crystal & space group & system & functional & result \\
\hline
Co4Ni3 & P63/m & (0001) surface, 5.9 Å film & DFT (PBEsol) & surface energy 2.44 J/m2 \\
Hf1 Ni1 Rh1 Zn1 & I-4m2, No. 119 & (100)-oriented surface, t$_{film}$ = 8.1 Å & DFT (PBEsol) & E$_{vac}$ − E$_F$ 4.33 eV \\